First-principles data

Calculations on trigonal NaInZrF₆ (P312) with HSE06 yield an elastic constant C33 of 20.38 GPa, an elastic constant C44 of 6.36 GPa, a Poisson's ratio (Hill average) of 0.340, a longitudinal speed of sound in a polycrystal of 3.000 km/s, a transverse speed of sound in a polycrystal of 1.477 km/s and an elastic Debye temperature of 183.6 K.
With HISS, we obtain for tetragonal Mg₅PdIn (P4/mmm) an elastic constant C33 of 75.06 GPa, an elastic constant C44 of 38.64 GPa, a Poisson's ratio (Hill average) of 0.244, a longitudinal speed of sound in a polycrystal of 4.920 km/s, a transverse speed of sound in a polycrystal of 2.862 km/s and an elastic Debye temperature of 340.6 K.
Calculations on Zn4STe3 (I-42m) with HSE06 yield an elastic constant C33 of 75.30 GPa, an elastic constant C44 of 35.27 GPa, a Poisson's ratio (Hill average) of 0.286, a longitudinal speed of sound in a polycrystal of 4.076 km/s, a transverse speed of sound in a polycrystal of 2.229 km/s and an elastic Debye temperature of 248.3 K.
With optPBE-vdW, we obtain for SrMg2H6 (P-31m) an elastic constant C33 of 58.35 GPa, an elastic constant C44 of 24.85 GPa, a Poisson's ratio (Hill average) of 0.252, a longitudinal speed of sound in a polycrystal of 5.862 km/s, a transverse speed of sound in a polycrystal of 3.374 km/s and an elastic Debye temperature of 472.5 K.
Calculations on tetragonal ordered Zr₀.₂₅Ti₀.₇₅Cu (P4mm) with PBEsol yield an elastic constant C33 of 197.8 GPa, an elastic constant C44 of 84.26 GPa, a Poisson's ratio (Hill average) of 0.307, a longitudinal speed of sound in a polycrystal of 5.670 km/s, a transverse speed of sound in a polycrystal of 2.993 km/s and an elastic Debye temperature of 407.5 K.
With PBEsol, we obtain for hexagonal SrNi₂Ga₃ (P6/mmm) an elastic constant C33 of 166.0 GPa, an elastic constant C44 of 58.68 GPa, a Drude plasma energy (mean over directions) of 5.321 eV, a Drude plasma energy (in the basal plane) of 4.935 eV, a Drude plasma energy (along c) of 6.019 eV and a resistivity times mean free path, ρλ (mean over directions) of 9.460 10⁻¹⁶ Ω m².
With PBEsol, we obtain for Hf4CuN2S (P-6m2) an elastic constant C33 of 295.4 GPa, an elastic constant C44 of 105.2 GPa, a Poisson's ratio (Hill average) of 0.274, a longitudinal speed of sound in a polycrystal of 5.100 km/s, a transverse speed of sound in a polycrystal of 2.847 km/s and an elastic Debye temperature of 389.1 K.
With HSE06+D3(BJ), we obtain for rhombohedral ScSiSe₃ (R3̄) an elastic constant C33 of 46.70 GPa, an elastic constant C44 of 14.52 GPa and a Poisson's ratio (Hill average) of 0.231.